First-principles data

Task: estimate the GFN1-xTB (tight binding) result for orthorhombic ordered Sn0.375Si0.625 (Cmm2).
Answer: shear modulus (VRH average) 23.40 GPa, E_VRH 63.43 GPa, VRH Poisson's ratio 0.355, H_V (empirical estimate) 3.533 GPa, longitudinal wave velocity of the polycrystalline aggregate 4.983 km/s and shear sound speed (polycrystalline) 2.360 km/s

Q: What does optB88-vdW give for a nanosheet of PtTe2 (platinum ditelluride) (isotropic in-plane strain of +4%) (remark: without LO-TO splitting)?
A: The top zone-centre optical mode is 164 cm⁻¹.

Q: What does PET-OMAD-S (machine-learned potential) give for Ti8C5 (R-3m) (+1.5% biaxial strain in the (0001) plane)?
A: The mean atomic volume is 12.3 Å3/atom.

Task: estimate the rigid-ion Morse (force field) result for tetragonal ordered Mg0.8Zn0.2O (I4/m) ((001) biaxial strain, ε = -2%).
Answer: strain energy per atom 8.555 meV atom⁻¹ and mean in-plane stress σ_∥ (positive = tensile) -7.643 GPa

Task: estimate the PBEsol result for Ru4Ni4Ge3Si5 (Pm).
Answer: formation energy per atom -0.51 eV/atom

Q: What does PBE give for orthorhombic SbNbO4 (Pmn21)?
A: The formation energy per atom is -2.06 eV/atom.

Q: What does PET-OMat-S (machine-learned potential) give for tetragonal Be12Co (I4/mmm)?
A: The single-crystal elastic constant C44 is 89.92 GPa.

Q: What does EAM (force field) give for Co2PtPd (Cmmm) (-1% uniaxial strain along [001])?
A: The mean atomic volume is 12.9 Å3/atom.

Q: What does MACE-MPA-0 (machine-learned potential) give for orthorhombic Pb2SbVO6 (Pmm2)?
A: The shear modulus (VRH average) is 22.83 GPa and the E_VRH is 59.72 GPa.

Q: What does PBE give for monoclinic ordered InGa0.5Al0.5O3 (Cm) (ε_biax = +3% in the (001) plane, all other strains zero)?
A: The mean NN distance is 1.951 Å, the shortest Ga nearest-neighbour distance is 1.957 Å and the longest Ga bond length in the first coordination shell is 2.273 Å.

Q: What does PBEsol give for monoclinic ordered Ba0.5Sr0.5TiO3 (Cm) (sheared by +3% between the [100] and [010] axes) (remark: doubtful)?
A: The orientationally averaged effective hole mass (harmonic average) is 1.194 m_0.

Task: estimate the PBE0 result for rhombohedral ScBiMn2O6 (R3) (ε = +3.6% along [0001], all other strain components zero).
Answer: computed band gap 1.54 eV